Computed values

compound, symmetry, functional, ΔEf [eV per atom]
monoclinic Pu2LaCs3Se6, C2/m, r2SCAN+rVV10, -1.92
Li2Fe(CO3)(PO4), P-1, r2SCAN+U, -2.15
tetragonal GaCu4Th2Si3, P-4m2, r²SCAN, -0.57
rhombohedral RhNi8Sc3, R3m, r²SCAN, -0.42
monoclinic C18H12CuN2O2, P21/c, r2SCAN+rVV10, -0.08
monoclinic SnZnTlCl5, C2/c, r2SCAN+rVV10, -1.26
hexagonal NiLa2Si3, P6/mmm, r²SCAN, -0.88
Ni2IrSb6, P-31m, r²SCAN, -0.23